Simulation summary

With rev-vdW-DF2, we obtain for Ru(OH) adsorbed on Ru/Si-terminated CsCl-type RuSi(110) a minimum bond length from adsorbed-species ruthenium to surface silicon of 2.26 Å, a nearest-neighbour distance from adsorbate Ru to surface Ru of 2.63 Å, a r(Ru–O) within the adsorbate of 1.88 Å and a r(O–H) within the adsorbate of 0.98 Å.